MoO2I2 on I-precovered Mo(321) (5.4 I/nm²), cell cross-section 1.11 nm^2 by r²SCAN+rVV10//rev-vdW-DF2 (remark: the same calculation in rev-vdW-DF2 missed its lab check on clean surfaces; the layer rearranges into a higher form than its reference, and a lower one may exist; it may split as it lands) => ΔE_ads relative to the clean surface (positive = weaker adsorption) 3.19 eV
HCOO adsorbed on the (211) face of iridium already covered with 1.6 cyclopentadienyl ligands per square nanometer, cell cross-section 1.82 nm^2 by r²SCAN+rVV10//rev-vdW-DF2 (remark: the same calculation in rev-vdW-DF2 missed its lab check on clean surfaces; the clean surface's cell may differ in width) => ΔE_ads relative to the clean surface (positive = weaker adsorption) 0.02 eV
CH3 adsorbed on Al-terminated θ-CuAl2(001) precovered with 3.8 (Cp) per nm², cell cross-section 1.83 nm^2 by r²SCAN+rVV10//rev-vdW-DF2 (remark: the same calculation in rev-vdW-DF2 missed its lab check on clean surfaces; the surface itself rearranges; the search may have missed a lower arrangement of the layer; the clean surface's cell may differ in width) => ΔE_ads relative to the clean surface (positive = weaker adsorption) 0.47 eV
Mo(CO)6 adsorbed on Si-terminated tetragonal MoSi2(112) precovered with 6.1 Cl per nm², 1.65 nm² cell by r²SCAN+rVV10//rev-vdW-DF2 (remark: the same calculation in rev-vdW-DF2 missed its lab check on clean surfaces; the surface itself rearranges; an adsorbed state may be short-lived; the search may have missed a lower arrangement of the layer; may include a further rebuilding of the surface; it binds differently on the clean surface) => ΔE_ads relative to the clean surface (positive = weaker adsorption) 0.03 eV
Ru(acac)2(CO)2 adsorbed on Ru(0001) precovered with 15.7 Zn per nm², 1.59 nm² cell, acac: acetylacetonate by r²SCAN+rVV10//rev-vdW-DF2 (remark: the same calculation in rev-vdW-DF2 missed its lab check on clean surfaces; it binds differently on the clean surface) => ΔE_ads relative to the clean surface (positive = weaker adsorption) 3.03 eV
Si3H8 adsorbed on Si-terminated Mo3Si(110) precovered with 8.9 Si per nm², 1.35 nm² cell by optB88-vdW//rev-vdW-DF2 (remark: the same calculation in rev-vdW-DF2 missed its lab check on clean surfaces; it may split as it lands; it binds differently on the clean surface) => ΔE_ads relative to the clean surface (positive = weaker adsorption) 1.24 eV
BH3 adsorbed on Rh(111) precovered with 2.5 Me-amd per nm², 1.57 nm² cell, Me-amd: N,N'-dimethylacetamidinate by r²SCAN+rVV10//rev-vdW-DF2 (remark: the same calculation in rev-vdW-DF2 missed its lab check on clean surfaces; the slab's lower magnetic state isn't used; the clean surface's cell may differ in width) => ΔE_ads relative to the clean surface (positive = weaker adsorption) 0.05 eV
Si3H8 adsorbed on the Ni/Si-terminated (111) surface of NiSi at an acetylacetonate precoverage of 1.9 nm⁻², 1.54 nm² cell, acac: acetylacetonate by RPBE//rev-vdW-DF2 (remark: the same calculation in rev-vdW-DF2 missed its lab check on clean surfaces; an adsorbed state may be short-lived; the clean surface's cell may differ in width) => ΔE_ads relative to the clean surface (positive = weaker adsorption) 0.22 eV
adsorbed TaBr5 on the Si-terminated (10-12) surface of TaSi2 at a preadsorbed Si coverage of 11.8 atoms nm⁻², cell cross-section 1.53 nm^2 by RPBE//rev-vdW-DF2 (remark: the same calculation in rev-vdW-DF2 missed its lab check on clean surfaces; an adsorbed state may be short-lived; the clean surface was searched harder than the layer) => ΔE_ads relative to the clean surface (positive = weaker adsorption) 0.29 eV
CH3 adsorbed on Al/Sc-terminated Al3Sc(111) precovered with 2.5 Me-amd per nm², 2.03 nm² cell, Me-amd: N,N'-dimethylacetamidinate by r²SCAN+rVV10//rev-vdW-DF2 (remark: the same calculation in rev-vdW-DF2 missed its lab check on clean surfaces; the clean surface's cell may differ in width) => ΔE_ads relative to the clean surface (positive = weaker adsorption) 0.22 eV
SiHI2 adsorbate on delta-Ni2Si(100) indexed with b < a < c, Ni termination, precovered with Cl at 5.7 nm⁻², cell cross-section 1.05 nm^2 by rev-vdW-DF2 (remark: this method missed its lab check on clean surfaces; an adsorbed state may be short-lived) => ΔE_ads relative to the clean surface (positive = weaker adsorption) 0.82 eV
SiH3Cl adsorbed on Si-terminated IrSi(011) (axes b < a < c) precovered with 4.4 PF3 per nm², cell cross-section 1.57 nm^2 by r²SCAN+rVV10//rev-vdW-DF2 (remark: the same calculation in rev-vdW-DF2 missed its lab check on clean surfaces; an adsorbed state may be short-lived) => ΔE_ads relative to the clean surface (positive = weaker adsorption) 0.13 eV
NbI5/NbSi2(10-12) (Si termination, CH3 precoverage 6.5 nm⁻²), cell cross-section 1.53 nm^2 by rev-vdW-DF2 (remark: this method missed its lab check on clean surfaces; the surface itself rearranges; includes a transfer of charge that depends on the cell, and is probably overstated; an adsorbed state may be short-lived; it may split as it lands; may include a further rebuilding of the surface; it binds differently on the clean surface) => ΔE_ads relative to the clean surface (positive = weaker adsorption) 2.38 eV
atomic H adsorbed on Co/Si-terminated CoSi(100) precovered with 2.6 acac per nm², 1.56 nm² cell, acac: acetylacetonate by rev-vdW-DF2 (remark: this method missed its lab check on clean surfaces; the clean surface's cell may differ in width) => ΔE_ads relative to the clean surface (positive = weaker adsorption) 0.05 eV
TiBr4 adsorbed on Al-terminated γ-TiAl(110) precovered with 6.6 C2H5 per nm², cell cross-section 1.37 nm^2 by r²SCAN+rVV10//rev-vdW-DF2 (remark: the same calculation in rev-vdW-DF2 missed its lab check on clean surfaces; the surface itself rearranges; the energy of spin polarization is rev-vdW-DF2's; the program warned about an electronic state; may include a further rebuilding of the surface; the slab's lower magnetic state isn't used; it binds differently on the clean surface) => ΔE_ads relative to the clean surface (positive = weaker adsorption) 1.92 eV
SiH3 adsorbed on a MnP-type RhSi(011) slab (axes b < a < c), Si-terminated and precovered with 12.6 Si per nm², cell cross-section 1.58 nm^2 by optB88-vdW//rev-vdW-DF2 (remark: the same calculation in rev-vdW-DF2 missed its lab check on clean surfaces; an adsorbed state may be short-lived; the search may have missed a lower arrangement of the layer) => ΔE_ads relative to the clean surface (positive = weaker adsorption) 0.35 eV